DFT results

Within PBEsol+DMFT, Fe4Co3 [I4/mmm, no. 139] (at 16 GPa) is found to have a max. long-lived d moment (PM state) of 2.043 μ_B and a max. instantaneous d moment of 2.456 μ_B.
Within TM, ScAuGa [Imm2] is found to have a calculated bandgap energy of 0.00 eV.
Within mBEEF, C8H18N2Se4 [C2/m] is found to have a harmonic average of the effective mass of holes over crystal directions of 2.559 mₑ.
ZnHfO3 [R-3, no. 148] was studied in WC (remark: doubtful), where its harmonic average of the effective mass of holes over crystal directions equals 1.581 mₑ.
CsRbPtCl4Br2 [I-4m2, no. 119] was studied in PET-OMat-S (machine-learned potential) (remark: without LO-TO splitting), where its top zone-centre optical mode equals 311 cm^-1.
Within SOGGA, Ge2PbC2 [C2/m, no. 12] (remark: doubtful: it includes the strain energy of another functional's geometry) is found to have a heat of formation of 0.66 eV/atom.
tetragonal BaCu2S2 was studied in MACE-MPA-0 (machine-learned potential) (remark: without LO-TO splitting), where its top zone-centre optical mode equals 256 cm^-1.
Y3AlN [Pm-3m, no. 221] was studied in HSE06, where its calculated bandgap energy equals 0.00 eV.